Computed values

A (001) slab of lead dioxide (PbO2) [Pnma] (film 14.1 angstroms in thickness) was studied in DFT (LDA) (remark: doubtful: it includes the strain energy of another functional's geometry), where its surface energy per unit area equals 1.51 J m-2.
A neutral Sn-on-Zn antisite defect (Sn_Zn) in BaSnZnSb2 [Cc] (simulation box of 30 atoms) was studied in hybrid DFT (HSE06), where its near-Fermi-level density of states (DOS, window half-width ≈ 0.4 eV) equals 0.169 states/eV per atom.
Within DFT-PBEsol, La2Au3GaAl4 [P-4m2] is found to have a K0 of 100 GPa.
A (11-20) slab of HgZn3S3Te [P3m1] (film 4.0 angstroms in thickness) was studied in DFT (r2SCAN), where its E_vac − E_VBM equals 6.17 eV.
A neutral Ge vacancy (site 2 of 2) in Zn3Ga2Ge3N8 [P-4] (32-atom cell, from the pure elements) was studied in DFT (LDA) (remark: doubtful: it includes the strain energy of another functional's geometry), where its ΔEf equals 8.39 eV.
Within r2SCAN+rVV10, Hf6N5 [C2/m] is found to have a near-Fermi-level density of states (DOS, window half-width ≈ 0.4 eV) of 0.332 states/eV per atom.
A (110) slab of MnFePtNi3 [P4mm] (film 5.6 angstroms in thickness) was studied in MACE-MPA-0 (machine-learned potential), where its surface energy per unit area equals 2.03 J m-2.
Within r2SCANh, Cd4Hg3S6Se [P1] is found to have a calculated width of the largest electronic gap close to EF of 1.051 eV and a calculated energy gap between occupied and unoccupied states of 1.051 eV.